Simulation summary

At the DFT (r2SCAN) level, SrCaMnSe3 (Cmcm, orthorhombic) shows an average spin moment ms per Mn site including the moments it induces of 4.91 μ_B.

At the r2SCAN+rVV10 shifted to the HSE06 gap level, CsBrCl (I4/mmm, tetragonal) shows a refractive index for 589 nm light polarised normal to the c axis of 1.61 and a refractive index nc at 589 nm of 2.85.

At the r2SCAN+rVV10 level, Ba2ZnS3 (Pnma, orthorhombic) shows a K0 of 49 GPa.

At the DFT (r2SCAN) level, ScGaF6 (Fm-3m) shows a r²SCAN bandgap excluding SOC of 7.50 eV.